trigonal Sb2Te(0001)/monoclinic SrNb2O6(011) contact / r²SCAN+rVV10 with HSE06 band edges (remark: this method failed a lab check: a barrier's change between two metals on one substrate) / n-type Schottky barrier height: 1.52 eV / p-type Schottky barrier height: 2.99 eV
A15 Nb3Te(110) on top of cubic La2Hf2O7(110) / r²SCAN+rVV10 (remark: this method failed a lab check: work of separation) / ideal work of separation: 1.47 J m-2
a-Si0.9Al0.1O1.19N0.51/4H-SiC interface / r2SCAN (remark: a learned potential made the glass) / volumetric mass density of the gate dielectric: 2.425 g cm⁻³ / insulator ε_∞: 2.589
I-42d AgAlS2(103) on I-42d CuGaSe2(103) / HSE06 (remark: not checked against measurements) / E_v(film) - E_v(substrate): -1.25 eV / E_c(film) - E_c(substrate): 0.57 eV
Ir(001) on Bi2O3(010) (bismite structure) / r²SCAN+rVV10 (remark: this method failed a lab check: a work of adhesion's change between two substrates) / ideal work of separation: 1.46 J m-2 / work of adhesion (limited to the metal's work of cohesion): 1.46 J m-2 / contact angle (CA): 126 degrees
La2Ni3 contact on BP(110) / r²SCAN with HSE06 band edges (remark: this method failed its lab check) / n-type Schottky barrier height: 1.31 eV / p-type Schottky barrier height: 0.64 eV
I-42d AgAlS2(110) on I-42d AgGaS2(110), fit 3 / r²SCAN+rVV10 with dielectric-dependent hybrid r²SCAN band edges (remark: this method missed its lab check) / E_v(film) - E_v(substrate): -0.44 eV / E_c(film) - E_c(substrate): 0.71 eV
RhO2 contact on AlGaSb2(110) / r2SCAN / γ_int: -4.95 J m-2